| Formula | System | Theory | Remark | Ta–O distance for the bond formed in the reaction, in the product [angstrom] |
|---|---|---|---|---|
| (0001)-oriented α-Al₂O₃ with a hydroxylated surface, 15.3 bridge-bonded OH per nm² | reaction O-H* + Ta(NMe2)5 → O-Ta(NMe2)4* + HNMe2 (first ligand exchange), A = 1.37 nm² per surface cell | r2SCAN+rVV10 | other bonds change too | 1.87 |